optB88-vdW on rev-vdW-DF2 geometries run on bare Ru(0001), ordered monolayer of the carboxylic acid C19H38O2 (R-COOH → RCOO* + ½ H2, R = octadecyl), 5.29 molecules per nm², 1 per cell (remark: this kind of calculation missed its lab check; such changes were mostly too negative; noisy by about 0.05 eV) finished: change in work function on coating = -1.76 eV
r²SCAN+rVV10 on rev-vdW-DF2 geometries run on pristine Co(0001), ordered monolayer of the alcohol C12H26O (R-OH → RO* + ½ H2, R = dodecyl), molecular coverage 3.81 nm⁻², 1 per periodic cell (remark: this kind of calculation missed its lab check; such changes were mostly too negative) finished: change in work function on coating = -1.91 eV
r²SCAN+rVV10 on rev-vdW-DF2 geometries run on clean rutile TiO2 (110) surface, ordered monolayer of the alcohol C8H18O (R-OH → RO* + H*, R = octyl, H* on a surface anion), molecular coverage 5.23 nm⁻², 2 per periodic cell (remark: this kind of calculation missed its lab check; sensitive to the slab's thickness; such changes were mostly too negative; protons moved, so the layer isn't quite the equation's product) finished: change in work function on coating (the step in the vacuum level, with no band bending) = -2.15 eV
rev-vdW-DF2 run on bare Au(111), ordered monolayer of the alcohol C8H18O (R-OH → RO* + ½ H2, R = octyl), 4.58 molecules per nm², 1 per cell (remark: this kind of calculation missed its lab check; such changes were mostly too negative; without the herringbone reconstruction) finished: change in work function on coating = -0.84 eV
BEEF-vdW on rev-vdW-DF2 geometries run on adsorbate-free wurtzite-structure ZnO(10-10), ordered monolayer of the amine C12H27N (R-NH2 → RNH2*, R = dodecyl), molecular coverage 2.98 nm⁻², 1 per periodic cell (remark: this kind of calculation missed its lab check; such changes were mostly too negative) finished: change in work function on coating (the step in the vacuum level, with no band bending) = -2.02 eV
r²SCAN+rVV10 on rev-vdW-DF2 geometries run on 4H-SiC(0001), with one OH on each top Si atom, ordered monolayer of the aminosilane C10H17NSi (O-H* + R-SiMe2(NMe2) → O-SiMe2R* + HNMe2, R = phenyl), molecular coverage 2.04 nm⁻², 1 per periodic cell (remark: this kind of calculation missed its lab check; on the hexagonally stacked one of this polytype's two terraces; such changes were mostly too negative; the uncoated slab has two close forms, which differ in work function; the reference surface relaxed to a lower form) finished: change in work function on coating (the step in the vacuum level, with no band bending) = -0.34 eV
optB88-vdW on rev-vdW-DF2 geometries run on pristine Ni(111), ordered monolayer of the phosphonic acid C8H19O3P (R-PO(OH)2 → RPO3* + H2, R = octyl), molecular coverage 3.21 nm⁻², 1 per periodic cell (remark: this kind of calculation missed its lab check; such changes were mostly too negative; noisy by about 0.05 eV) finished: change in work function on coating = -0.93 eV
r²SCAN+rVV10 on rev-vdW-DF2 geometries run on bare CoSi2(111), ending in a Si-Co-Si trilayer, ordered monolayer of the carboxylic acid C7H6O2 (R-COOH → RCOO* + ½ H2, R = phenyl), molecular coverage 4.1 nm⁻², 2 per periodic cell (remark: this kind of calculation missed its lab check; such changes were mostly too negative) finished: change in work function on coating = -2.86 eV
rev-vdW-DF2 run on clean β-Ga2O3 (010) surface, ordered monolayer of the alcohol C12H26O (R-OH → RO* + H*, R = dodecyl, H* on a surface anion), molecular coverage 1.46 nm⁻², 1 per periodic cell (remark: this kind of calculation missed its lab check; such changes were mostly too negative; includes a rearrangement of the surface) finished: change in work function on coating (the step in the vacuum level, with no band bending) = -0.14 eV
rev-vdW-DF2 run on bare GaN(10-10) surface, ordered monolayer of C6H6O (R-OH → RO* + H*, R = phenyl, H* on a surface anion), molecular coverage 4.06 nm⁻², 2 per periodic cell (remark: this kind of calculation missed its lab check; such changes were mostly too negative) finished: change in work function on coating (the step in the vacuum level, with no band bending) = -0.41 eV
BEEF-vdW on rev-vdW-DF2 geometries run on bare AlN(10-10) surface, ordered monolayer of the alcohol C8H18O (R-OH → RO* + H*, R = octyl, H* on a surface anion), molecular coverage 2.59 nm⁻², 2 per periodic cell (remark: this kind of calculation missed its lab check; such changes were mostly too negative) finished: change in work function on coating (the step in the vacuum level, with no band bending) = -0.27 eV
BEEF-vdW on rev-vdW-DF2 geometries run on bare RuAl(110), ordered monolayer of the thiol C2H6S (R-SH → RS* + ½ H2, R = ethyl), 3.99 molecules per nm², 1 per cell (remark: this kind of calculation missed its lab check; r2SCAN+rVV10's magnetism here may be an artefact; such changes were mostly too negative) finished: change in work function on coating = -1.12 eV
optB88-vdW on rev-vdW-DF2 geometries run on pristine Rh(111), ordered monolayer of the phosphonic acid C12H27O3P (R-PO(OH)2 → RPO3* + H2, R = dodecyl), molecular coverage 3.22 nm⁻², 1 per periodic cell (remark: this kind of calculation missed its lab check; such changes were mostly too negative; noisy by about 0.05 eV) finished: change in work function on coating = -0.78 eV
r²SCAN+rVV10 on rev-vdW-DF2 geometries run on pristine Ta(110), ordered monolayer of the carboxylic acid C7H5F9O2 (R-COOH → RCOO* + ½ H2, R = 1H,1H,2H,2H-perfluorohexyl), molecular coverage 2.61 nm⁻², 1 per periodic cell (remark: this kind of calculation missed its lab check; such changes were mostly too negative; a carboxylate has bent over, and binds through its carbon too) finished: change in work function on coating = -0.65 eV
BEEF-vdW on rev-vdW-DF2 geometries run on bare NiAl(110) surface, ordered monolayer of the carboxylic acid C12H24O3 (R-COOH → RCOO* + ½ H2, R = 11-hydroxyundecyl), molecular coverage 4.33 nm⁻², 1 per periodic cell (remark: this kind of calculation missed its lab check; such changes were mostly too negative) finished: change in work function on coating = -1.46 eV
rev-vdW-DF2 run on clean alpha-Al2O3 (0001), ordered monolayer of the carboxylic acid C7H5F9O2 (R-COOH → RCOO* + H*, R = 1H,1H,2H,2H-perfluorohexyl, H* on a surface anion), molecular coverage 2.56 nm⁻², 1 per periodic cell (remark: this kind of calculation missed its lab check; such changes were mostly too negative; includes a rearrangement of the surface) finished: change in work function on coating (the step in the vacuum level, with no band bending) = -0.64 eV
r²SCAN+rVV10 on rev-vdW-DF2 geometries run on pristine Mo(110), ordered monolayer of the thiol C6HF5S (R-SH → RS* + ½ H2, R = pentafluorophenyl), molecular coverage 3.58 nm⁻², 2 per periodic cell (remark: this kind of calculation missed its lab check; such changes were mostly too negative) finished: change in work function on coating = 0.11 eV
optB88-vdW on rev-vdW-DF2 geometries run on H-terminated (111) face of diamond, one H on every top C atom, ordered monolayer of the alkyne C12H5F17 (C-H* + R-C≡CH → C-CH=CHR*, R = 1H,1H,2H,2H-perfluorodecyl), molecular coverage 2.61 nm⁻², 1 per periodic cell (remark: this kind of calculation missed its lab check; such changes were mostly too negative) finished: change in work function on coating (the step in the vacuum level, with no band bending) = 0.19 eV
r²SCAN+rVV10 on rev-vdW-DF2 geometries run on bare monoclinic ZrO2(001), ordered monolayer of the carboxylic acid C13H26O2 (R-COOH → RCOO* + H*, R = dodecyl, H* on a surface anion), 3.73 molecules per nm², 1 per cell (remark: this kind of calculation missed its lab check; such changes were mostly too negative; the surface may rebuild to a lower form; includes a rearrangement of the surface) finished: change in work function on coating (the step in the vacuum level, with no band bending) = -1.51 eV
BEEF-vdW on rev-vdW-DF2 geometries run on pristine Cu(100), ordered monolayer of the alcohol C10H5F17O (R-OH → RO* + ½ H2, R = 1H,1H,2H,2H-perfluorodecyl), molecular coverage 2.25 nm⁻², 1 per periodic cell (remark: this kind of calculation missed its lab check; such changes were mostly too negative) finished: change in work function on coating = -0.40 eV
rev-vdW-DF2 run on bare tetragonal SrTiO3(001), TiO2-ended, ordered monolayer of the amine C10H6F17N (R-NH2 → RNH2*, R = 1H,1H,2H,2H-perfluorodecyl), molecular coverage 3.3 nm⁻², 1 per periodic cell (remark: this kind of calculation missed its lab check; such changes were mostly too negative) finished: change in work function on coating (the step in the vacuum level, with no band bending) = -0.48 eV
optB88-vdW on rev-vdW-DF2 geometries run on pristine Ir(111), ordered monolayer of the thiol C12H10S (R-SH → RS* + ½ H2, R = biphenyl-4-yl), molecular coverage 3.93 nm⁻², 2 per periodic cell (remark: this kind of calculation missed its lab check; such changes were mostly too negative; noisy by about 0.05 eV) finished: change in work function on coating = -1.94 eV
rev-vdW-DF2 run on clean rutile SnO2 (110) surface, ordered monolayer of the carboxylic acid C8H8O2 (R-COOH → RCOO* + H*, R = benzyl, H* on a surface anion), molecular coverage 4.66 nm⁻², 2 per periodic cell (remark: this kind of calculation missed its lab check; sensitive to the slab's thickness; such changes were mostly too negative; not every molecule is bonded to the surface; protons moved, so the layer isn't quite the equation's product) finished: change in work function on coating (the step in the vacuum level, with no band bending) = -1.90 eV
optB88-vdW on rev-vdW-DF2 geometries run on bare (0001) surface of θ-TaN ending in an Ta layer, ordered monolayer of the thiol C10H5F17S (R-SH → RS* + ½ H2, R = 1H,1H,2H,2H-perfluorodecyl), molecular coverage 2.69 nm⁻², 1 per periodic cell (remark: this kind of calculation missed its lab check; such changes were mostly too negative; noisy by about 0.05 eV) finished: change in work function on coating = -0.75 eV